First-principles data

- CaGeN in P4/nmm, (1 1 1) face: r2SCAN+rVV10 surface energy γ 0.89 J m-2
- Fe2YGe2 in I4/mmm, (1 0 2) face: DFT-r2SCAN surface energy γ 1.44 J m-2